{"formula": "reaction Al(CH3CH(CH2)CH3)3* → Al(CH3CH(CH2)CH3)2* + CH3CH(CH2)CH3* on Al-terminated θ-CuAl2(001) precovered with 1.6 acac per nm²", "case": "1.83 nm² cell, acac: acetylacetonate", "xc": "harmonic transition-state theory on RPBE//rev-vdW-DF2", "remark": "only an estimate, as no saddle converged; may be too fast, as any rise to the separated fragments isn't counted", "log10 γ (reaction probability per gas-phase collision with the surface, no blocking by the layer, 300 °C)": -24.1}
{"formula": "C2H2* → 2 CH* on I-precovered Rh(111) (4.0 I/nm²)", "case": "1.01 nm² cell", "xc": "harmonic transition-state theory on r2SCAN+rVV10//rev-vdW-DF2", "remark": "the same calculation in rev-vdW-DF2 missed its lab check on clean surfaces' barriers; any barrier to entering the layer is left out; only an estimate, as no saddle converged; the slab's lower magnetic state isn't used", "log10 γ (reaction probability per gas-phase collision with the surface, no blocking by the layer, 300 °C)": 0.0}
{"formula": "Si2H6* → 2 SiH3* on O-precovered Mo(110) (10.7 O/nm²)", "case": "1.12 nm² cell", "xc": "harmonic transition-state theory on optB88-vdW//rev-vdW-DF2", "remark": "the same calculation in rev-vdW-DF2 missed its lab check on clean surfaces' barriers; the layer has a lower arrangement that the search missed; the layer rearranges into a higher form than its reference, and a lower one may exist", "log10 γ (reaction probability per gas-phase collision with the surface, no blocking by the layer, 300 °C)": -2.3}
{"formula": "reaction Ru(EtCp)(dmpd)* → Ru(CH3C(CH)CHC(CH2)CH3)(EtCp)* + H* on Ru(0001) precovered with 0.6 (EtCp) per nm²", "case": "1.59 nm² cell, dmpd: 2,4-dimethylpentadienyl", "xc": "harmonic transition-state theory on RPBE//rev-vdW-DF2", "remark": "any barrier to entering the layer is left out; may be too fast, as any rise to the separated fragments isn't counted", "log10 γ (reaction probability per gas-phase collision with the surface, no blocking by the layer, 300 °C)": -20.7}
{"formula": "elementary step HCHO* → HCO* + H* on F-covered Ir(111) with 13.6 preadsorbed F atoms per nm²", "case": "1.03 nm² cell", "xc": "harmonic transition-state theory on r2SCAN+rVV10//rev-vdW-DF2", "remark": "the same calculation in rev-vdW-DF2 missed its lab check on clean surfaces' barriers; any barrier to entering the layer is left out", "log10 γ (reaction probability per gas-phase collision with the surface, no blocking by the layer, 300 °C)": 0.0}
{"formula": "the reaction CO2* → CO* + O* on Al/Ni-terminated NiAl(110) precovered with 4.3 CO per nm²", "case": "0.94 nm² cell", "xc": "harmonic transition-state theory on r2SCAN+rVV10//rev-vdW-DF2", "remark": "the same calculation in rev-vdW-DF2 missed its lab check on clean surfaces' barriers; any barrier to entering the layer is left out; the saddle is mainly another motion than the bond's breaking", "log10 γ (reaction probability per gas-phase collision with the surface, no blocking by the layer, 300 °C)": -0.3}
{"formula": "splitting of chemisorbed CO2 into adsorbed CO and an oxygen adatom on Si-terminated TaSi2(10-12)", "xc": "harmonic transition-state theory on optB88-vdW//rev-vdW-DF2", "remark": "the same calculation in rev-vdW-DF2 missed its lab check on barriers", "log10 γ at 300 °C, γ = reaction probability per gas-surface collision": -0.3}
{"formula": "splitting of chemisorbed MoO2I2 into adsorbed MoO2I and an iodine adatom on Si-terminated MoSi2(112) with the tetragonal structure", "xc": "harmonic transition-state theory on RPBE//rev-vdW-DF2", "remark": "the barrier may be too low, as DFT didn't follow the whole path", "log10 γ at 300 °C, γ = reaction probability per gas-surface collision": 0.0}
{"formula": "dissociation step *AlH2(CH2CHCH2) → *AlH2 + *CH2CHCH2 on the (110) facet of IrAl terminated by both Al and Ir", "xc": "harmonic transition-state theory on optB88-vdW//rev-vdW-DF2", "remark": "the same calculation in rev-vdW-DF2 missed its lab check on barriers; the barrier may be far too high, as the path may not begin at the reactant's lowest pose; an earlier saddle may be higher", "log10 γ at 300 °C, γ = reaction probability per gas-surface collision": 0.0}